DFT results

- reaction NH3* → NH2* + H* on Ru(0001) precovered with 1.3 chd per nm², 1.59 nm² cell, chd: 1,3-cyclohexadiene: r2SCAN+rVV10//rev-vdW-DF2 (remark: the same calculation in rev-vdW-DF2 missed its lab check on clean surfaces' barriers; the search may have missed a lower arrangement of the layer; the clean surface's cell may differ in width) ETS(covered) − ETS(clean), both relative to the gas phase 0.18 eV
- MoOCl4(ads) → MoOCl3(ads) + Cl(ads) on Mo(110) at a CH3 precoverage of 7.1 nm⁻², 1.12 nm² cell: RPBE//rev-vdW-DF2 (remark: the barrier may be too high, as the path starts above the reactants' lowest state; the layer rearranges into a higher form than its reference, and a lower one may exist; the clean surface's value is doubtful) ETS(covered) − ETS(clean), both relative to the gas phase 4.85 eV